Simulation summary

Sb₂SSeI₂ (No. 6), 2D sheet, 2 layers thick / rVV10 (remark: doubtful) / E_vac − E_VBM 5.7 eV
ordered W₀.₅Mo₀.₅S₂, neutral antisite S on the W sublattice in a sheet, supercell of 24 atoms / LDA / E_vac − E_VBM 5.8 eV